- HfCuF6 (space group R-3): GGA-PBEsol DOS near E_F (about ±0.2 eV) 0.531 states/eV per atom, spin polarization near the Fermi level -100 %, largest local magnetic moment (spin contribution) 0.791 μB
- NbS2, two-dimensional crystal, -1% uniaxial strain in its plane, at right angles to a shortest lattice vector: MS2 DOS near E_F (about ±0.2 eV) 0.617 states/eV per atom
- Y6C2N (space group C2/m), +3% biaxial strain in the (010) plane: r²SCAN DOS near E_F (about ±0.2 eV) 0.732 states/eV per atom, ΔE vs. the undeformed cell 19.11 meV atom⁻¹, mean in-plane normal stress in the tension-positive convention 4.322 GPa
- CdSnPbTe3 (space group Imm2): r²SCAN DOS near E_F (about ±0.2 eV) 0.113 states/eV per atom
- Pb3GeO (space group Pm-3m), on the lattice of Pb3SiO: SCAN+rVV10 DOS near E_F (about ±0.2 eV) 0.198 states/eV per atom
- Al2Cu4NiTi (space group Pmmm): GGA-PBEsol DOS near E_F (about ±0.2 eV) 0.600 states/eV per atom
- InCu4Pd (space group F-43m): r²SCAN DOS near E_F (about ±0.2 eV) 0.306 states/eV per atom
- Ni3V (space group P6_3/mmc): PBEsol+SOC DOS near E_F (about ±0.2 eV) 0.865 states/eV per atom